* Ca₂BaBr₆ (P-31m, #162), +2.4% [0001] uniaxial strain, lateral dimensions fixed: PET-OMat-S (machine-learned potential) energy relative to the unstrained structure 1.453 meV/atom, uniaxial stress σ (positive in tension) 0.505 GPa
* ZnHgTe2 (P3m1), +3% biaxial strain in the (11-20) plane, other dimensions held: DFT-r2SCAN energy relative to the unstrained structure 17.35 meV/atom, mean in-plane normal stress in the tension-positive convention 2.694 GPa
* LaY2LuO6 (P3m1), -1% biaxial strain in the (0001) plane: vdW-DF2 (remark: doubtful: the cell isn't fully relaxed) energy relative to the unstrained structure 2.436 meV/atom, mean in-plane normal stress in the tension-positive convention -2.501 GPa
* InScSe₂ (P6₃/mmc, #194), under biaxial strain of +2% in the (0001) plane, other dimensions fixed: DFT-r2SCAN energy relative to the unstrained structure 6.467 meV/atom, mean in-plane normal stress in the tension-positive convention 1.964 GPa
* SiAsS (P-1, #2), [100] axis strained uniaxially by +1.2%: PET-MAD-S 1.6+D3(BJ) (machine-learned potential) energy relative to the unstrained structure 0.291 meV/atom, uniaxial stress σ (positive in tension) 0.347 GPa
* WSi (P4/nmm), +2% uniaxial strain along [100]: PET-OMAD-S (machine-learned potential) energy relative to the unstrained structure 3.489 meV/atom, uniaxial stress σ (positive in tension) 4.049 GPa
* wurtzite BeO (P63mc), +3.6% uniaxial strain along [1-100], other dimensions held: Tersoff (force field) energy relative to the unstrained structure 13.34 meV/atom, uniaxial stress σ (positive in tension) 15.67 GPa
* wurtzite ZnS (P6₃mc, #186), [11-20] axis strained uniaxially by +2.4%: MS-PBEl energy relative to the unstrained structure 3.480 meV/atom, uniaxial stress σ (positive in tension) 2.284 GPa
* ZrAg₃NaSe₄ (P-43m, #215), -1% (111) biaxial strain: DFT-PBEsol energy relative to the unstrained structure 0.549 meV/atom, mean in-plane normal stress in the tension-positive convention -0.325 GPa
* Al₄PAsSb₂ (R3m, #160), shear strain of +3.6% between the [1-100] and [11-20] directions: DFT-r2SCAN energy relative to the unstrained structure 4.277 meV/atom, shear stress τ 1.497 GPa
* ScInN2 (R-3m), +2.4% biaxial strain in the (0001) plane: DFT-PBEsol energy relative to the unstrained structure 17.65 meV/atom, mean in-plane normal stress in the tension-positive convention 9.639 GPa
* Cs2RbAsF6 (Fm-3m), -0.8% uniaxial strain along [110]: DFT-PBEsol energy relative to the unstrained structure 0.079 meV/atom, uniaxial stress σ (positive in tension) -0.151 GPa
* Al₂SiS (I-42d, #122), [100] axis strained uniaxially by +2%: DFT-PBEsol energy relative to the unstrained structure 1.462 meV/atom, uniaxial stress σ (positive in tension) 1.156 GPa
* AlB₂P₂As (I-4m2, #119), +1% (001) biaxial strain: DFT-r2SCAN energy relative to the unstrained structure 2.271 meV/atom, mean in-plane normal stress in the tension-positive convention 2.438 GPa
* Al₄GaAsSb₄ (R3m, #160), +1.5% (0001) biaxial strain: DFT-PBEsol energy relative to the unstrained structure 4.296 meV/atom, mean in-plane normal stress in the tension-positive convention 1.616 GPa
* InAl4PAs4 (R3m), +3% biaxial strain in the (0001) plane: GFN1-xTB (tight binding) energy relative to the unstrained structure 13.71 meV/atom, mean in-plane normal stress in the tension-positive convention 3.139 GPa
* NiBaPF (P4/nmm, #129), -0.8% (001) biaxial strain: PET-MAD-S 1.6 (machine-learned potential) energy relative to the unstrained structure 0.794 meV/atom, mean in-plane normal stress in the tension-positive convention -0.856 GPa
* Ga₂ZnSeSTe₂ (P1, #1), -3% (100) biaxial strain: DFT-PBEsol energy relative to the unstrained structure 11.23 meV/atom, mean in-plane normal stress in the tension-positive convention -2.392 GPa
* chalcopyrite MgSiP2 (I-42d), +1.5% shear strain between [100] and [001]: MACE-MPA-0 (machine-learned potential) energy relative to the unstrained structure 0.679 meV/atom, shear stress τ 0.688 GPa
* RbFr₂H₃ (I4/mmm, #139), under biaxial strain of -3% in the (100) plane, other dimensions fixed: PET-MAD-S 1.6 (machine-learned potential) energy relative to the unstrained structure 6.494 meV/atom, mean in-plane normal stress in the tension-positive convention -1.214 GPa
* In₂AuTi (P4/mmm, #123), [001] axis strained uniaxially by -3.6%: PET-OMat-S (machine-learned potential) energy relative to the unstrained structure 5.996 meV/atom, uniaxial stress σ (positive in tension) -2.298 GPa
* CoPtO₂ (R-3m, #166), +2.4% (0001) biaxial strain: DFT-PBEsol energy relative to the unstrained structure 15.54 meV/atom, mean in-plane normal stress in the tension-positive convention 9.896 GPa
* MgCdPt2In2 (P-4m2), -2% biaxial strain in the (001) plane: DFT-r2SCAN (remark: doubtful) energy relative to the unstrained structure 6.155 meV/atom
* ordered In₀.₅Ga₀.₅N (P3m1, #156), [0001] axis strained uniaxially by -2%: DFT-r2SCAN energy relative to the unstrained structure 4.760 meV/atom, uniaxial stress σ (positive in tension) -5.255 GPa
* 4H-SiC, [11-20] axis strained uniaxially by +2.4%: DFT-PBEsol energy relative to the unstrained structure 8.199 meV/atom, uniaxial stress σ (positive in tension) 10.57 GPa
* Ag₄Rb₃KSe₄ (I4mm, #107), shear strain of +3.6% between the [001] and [110] directions: MACE-MPA-0 (machine-learned potential) energy relative to the unstrained structure 1.026 meV/atom, shear stress τ 0.326 GPa
* Cu₂O (Pn-3m, #224), +2.25% [111] uniaxial strain, lateral dimensions fixed: DFT-PBEsol energy relative to the unstrained structure 2.664 meV/atom, uniaxial stress σ (positive in tension) 2.999 GPa
* CdI2-type SnSe₂, +4.5% [11-20] uniaxial strain, lateral dimensions fixed: DFT (LDA) energy relative to the unstrained structure 16.02 meV/atom, uniaxial stress σ (positive in tension) 4.365 GPa
* Cu₂MgSiS₄ (Pmn2₁, #31), -1.2% (010) biaxial strain: DFT-PBEsol energy relative to the unstrained structure 2.178 meV/atom, mean in-plane normal stress in the tension-positive convention -1.584 GPa
* wurtzite GaN, -1% (10-10) biaxial strain: TM (remark: doubtful: the cell isn't fully relaxed) energy relative to the unstrained structure 2.874 meV/atom, mean in-plane normal stress in the tension-positive convention -4.260 GPa
* Ti₃Si₄C₇ (R3m, #160), under biaxial strain of +2% in the (10-10) plane, other dimensions fixed: r2SCAN+D3(BJ) energy relative to the unstrained structure 13.65 meV/atom, mean in-plane normal stress in the tension-positive convention 9.229 GPa
* ordered Mg₀.₅Zn₀.₅O (I4₁/amd, #141), -2.4% [001] uniaxial strain, lateral dimensions fixed: rigid-ion Morse (force field) energy relative to the unstrained structure 5.892 meV/atom, uniaxial stress σ (positive in tension) -8.990 GPa